First-principles data

Crystal & Symmetry & Theory & Remark & Energy of mixing ΔE$_{mix}$ (reference states: AgIn$_{2}$NiBi$_{2}$ and AgIn$_{2}$NiSb$_{2}$, both in space group F222) [meV per atom] \\
\hline
Ag2In4Ni2Bi3Sb & C2 & r²SCAN+rVV10 & doubtful: the cell and its end members may not have kept one structure & -3.831 \\